Within hybrid DFT (HSE06), MoNbV2C3 (R3m) is found to have a computed band gap of 0.00 eV.
CoPd2PtSi5 (P3m1) (+1.5% [0001] uniaxial strain) was studied in HSEsol+SOC, where its computed band gap equals 0.00 eV.
Al2Ni5Ti3 (P4/mmm) was studied in DFT (r2SCAN), where its computed band gap equals 0.00 eV.
VZr3 (Cmcm) (with the lattice vectors of Nb3V) was studied in MS1, where its computed band gap equals 0.00 eV.
Within PBEsol+DMFT, SiTi5 (P-62m) (5 GPa) is found to have a computed band gap of 0.00 eV.
Ge2Ta2Ti (P4/mbm) (shear strain of +4.5% between the [001] and [100] directions) was studied in DFT (PBEsol), where its computed band gap equals 0.00 eV.
CaO3Zr (R-3c) was studied in DFT (LDA), where its computed band gap equals 3.83 eV.
Al2N4SnZn (Pm) (+2% (001) biaxial strain, out-of-plane dimension fixed) was studied in HSE06@PBE, where its computed band gap equals 2.02 eV.